Computed values

| Formula | Space group | Method | ΔHf [eV/atom] |
|---|---|---|---|
| Ag16Al16Te7Se24S | C2 | HSEsol | -0.68 |
| Bi3SbTe6 | R-3m | r²SCAN+D4 | -0.24 |
| YScO2(O2) | Cm | r2SCAN | -3.16 |
| chalcopyrite LiGaTe2 | I-42d | HSE06 | -0.76 |
| LiGdCu4 | F-43m | r2SCAN | -0.16 |
| SrCaCu | Cmcm | r²SCAN+rVV10 | -0.04 |
| HfMnPt6 | P4/mmm | r2SCAN | -0.84 |
| Cu16Fe8Si7PSe32 | C2 | r2SCAN | -0.34 |